Calculated properties

When Ti incorporated on the Al sublattice complexed with interstitial H in wurtzite aluminum nitride (charge +1, spin 1/2, about Cs symmetry, nucleus: Al with 4 N at 1.89 to 1.90 Å, 3.2 Å from the atom with the most spin, mean of 2 alike) is calculated with HSE06 (remark: this charge is never the stable one; the isotropic part lacks core polarization), the principal ²⁷Al hyperfine coupling of smallest magnitude is 2.47 MHz, the intermediate-magnitude principal component of A(²⁷Al) is 3.30 MHz and the ²⁷Al principal hyperfine constant Aii (largest in magnitude) is 4.85 MHz.
We ran HSE06 on Ge incorporated on the Al sublattice complexed with La incorporated on the Al sublattice in α-aluminum oxide in R-3c (charge +2, spin 1/2, about C1 symmetry, nucleus: Al with 6 O at 1.78 to 2.24 Å, 2.24 Å from the atom with the most spin) (remark: the isotropic part lacks core polarization) and found that its principal ²⁷Al hyperfine coupling of smallest magnitude is -19.4 MHz, its intermediate-magnitude principal component of A(²⁷Al) is -20.1 MHz and its ²⁷Al principal hyperfine constant Aii (largest in magnitude) is -20.8 MHz.